[r2SCAN+rVV10] Sc2Be3C3 (space group P63/mmc, No. 194): formation energy = -0.53 eV per atom
[r2SCAN+rVV10] CrSeCl (space group Pmmn) (remark: the magnetic order is undecided): largest atomic moment = 2.82 μB, magnetisation = 0.54 T, lead of parallel spins over the best other order = 0.0 meV per magnetic atom
[DFT (r2SCAN)] ZrCrGe (space group Pnma, No. 62): shear modulus = 77 GPa, Young's modulus = 190 GPa
[DFT (r2SCAN)] AlPO4 (space group C222, No. 21): formation energy = -2.83 eV per atom [measured: AlPO4 (phase not stated): formation enthalpy -1733 kJ/mol, or -2.994 eV/atom (298 K)]
[DFT (r2SCAN)] Mn2Ir2Al (space group P4/mmm, No. 123): density = 12.41 g/cm³, energy above competing phases = 63 meV/atom, cohesive energy = 5.46 eV/atom, states at Fermi level = 0.39 per eV per atom
[DFT-PBE] BiI3 (space group P63/m, No. 176): density = 4.21 g/cm³, energy above competing phases = 81 meV/atom, cohesive energy = 2.02 eV/atom [measured: BiI3 (R-3): cohesive energy 1.62 eV per atom (heats of formation); BiI3 (hexagonal, R-3): density 5.8 g/cm³ (298 K)]
[DFT (r2SCAN)] ThTaON2 (space group Pnma, No. 62): formation energy = -2.14 eV per atom
[DFT (r2SCAN)] BaRh5SnGe2 (space group Cmcm, No. 63): density = 8.97 g/cm³, cohesive energy = 5.01 eV/atom, states at Fermi level = 0.86 per eV per atom
[r2SCAN+rVV10] monoclinic Cu2GeS3: net magnetic moment = 0.00 μB per atom
[DFT-PBE] K2ZrS3 (space group Cmc21, No. 36): density = 2.47 g/cm³, energy above competing phases = -120 meV/atom, cohesive energy = 4.36 eV/atom
[r2SCAN+rVV10] BeB7 (space group C2/m, No. 12): volume = 7.3 Å³ per atom
[DFT (r2SCAN)] V2CH2 (space group P-3m1, No. 164): formation energy = -0.45 eV per atom